At the r²SCAN level, neutral zinc on the tellurium site (site 3 of 3) in monoclinic Cd₇ZnSe₅Te₃ (space group Pm) (32-site supercell, all Δμ = 0 relative to the elemental phases) shows a ΔEf of 3.14 eV. At the HISS level, a substitutional lithium impurity at the magnesium site in tetragonal SrMg₂Rh₂ (space group I4/mmm) (1 out of 10) shows a near-Fermi-level density of states (DOS, window half-width ≈ 0.4 eV) of 0.299 states/eV per atom. At the r²SCAN level, a substitutional nickel impurity at the copper site in cubic ZrRh₂Cu (space group Fm-3m) (1 out of 8) shows a near-Fermi-level density of states (DOS, window half-width ≈ 0.4 eV) of 0.680 states/eV per atom, a spin polarization P close to the Fermi level of -13.26 %, a net spin magnetization integrated over the cell of 2.45 μB and a largest single-site spin moment (m_max) of 1.123 μB. At the r²SCAN level, a substitutional sulfur impurity at the selenium site (site 1 of 3) in monoclinic Cr₇Se₈ (space group C2/m) (1 out of 16) (remark: doubtful: it includes the strain energy of another functional's geometry) shows an energy of substitution of 0.37 eV.